{"formula": "ScPt2Zn", "sg": "I4/mmm", "xc": "HSE06", "DOS near E_F (about ±0.2 eV) [states/eV per atom]": 0.237, "average Fermi velocity [10⁵ m/s]": 9.089}
{"formula": "CuZn3Te4", "sg": "P-43m", "xc": "r2SCAN", "DOS near E_F (about ±0.2 eV) [states/eV per atom]": 0.504}
{"formula": "trigonal Ti₃NbSb₂P₂", "sg": "P3m1, trigonal", "case": "uniaxially strained by -1.5% along [0001]", "xc": "HSE06", "DOS near E_F (about ±0.2 eV) [states/eV per atom]": 0.307, "E(ε) − E(0) [meV atom⁻¹]": 1.732, "uniaxial stress σ (positive in tension) [GPa]": -2.260}
{"formula": "monoclinic AlLa₂ intermetallic", "sg": "C2/c, monoclinic", "xc": "PBEsol", "DOS near E_F (about ±0.2 eV) [states/eV per atom]": 1.182, "isotropically averaged Drude plasma energy [eV]": 3.552, "ρ × λ (directional average) [10⁻¹⁶ Ω m²]": 14.48}
{"formula": "cubic Hf₂Rh₆C (hafnium rhodium carbide)", "sg": "Fm3̄m, cubic", "xc": "PBEsol", "DOS near E_F (about ±0.2 eV) [states/eV per atom]": 0.653, "arithmetic mean of the Voigt and Reuss shear moduli [GPa]": 117.4, "aggregate Young's modulus Y (VRH) [GPa]": 305.6, "elastic modulus C11 [GPa]": 383.5, "elastic modulus C12 [GPa]": 193.1, "elastic modulus C44 [GPa]": 135.1}
{"formula": "rhombohedral TiVC₂ (titanium vanadium carbide)", "sg": "R3m, rhombohedral", "xc": "HSE06", "DOS near E_F (about ±0.2 eV) [states/eV per atom]": 0.439, "average Fermi velocity [10⁵ m/s]": 3.344}
{"formula": "tetragonal Hf₅Pt₃ intermetallic", "sg": "P4̄m2, tetragonal", "case": "keeping the Ti₅Pt₃ lattice", "xc": "r2SCAN-L", "remark": "doubtful", "DOS near E_F (about ±0.2 eV) [states/eV per atom]": 0.576}
{"formula": "Ta3Mo5", "sg": "Im-3m", "case": "on the lattice of V3Mo5", "xc": "PBEsol", "DOS near E_F (about ±0.2 eV) [states/eV per atom]": 0.436}
{"formula": "rhombohedral Hf₂Ti₃Ir intermetallic", "sg": "R3̄m, rhombohedral", "xc": "revTPSS", "DOS near E_F (about ±0.2 eV) [states/eV per atom]": 1.280}
{"formula": "monoclinic tungsten diarsenide", "sg": "C2/m, monoclinic", "case": "uniaxially strained by +3% along [010]", "xc": "WC", "DOS near E_F (about ±0.2 eV) [states/eV per atom]": 0.440}
{"formula": "monoclinic AgCuBi intermetallic", "sg": "C2/m, monoclinic", "xc": "HSE06", "DOS near E_F (about ±0.2 eV) [states/eV per atom]": 0.337}
{"formula": "tetragonal CuAg₂In intermetallic", "sg": "I4/mmm, tetragonal", "xc": "PBEsol", "DOS near E_F (about ±0.2 eV) [states/eV per atom]": 0.299, "average Fermi velocity [10⁵ m/s]": 11.81}